DFT results

r2SCAN gives Au6La5Sr (space group #65) an average volume per atom of 26.9 Å³/atom.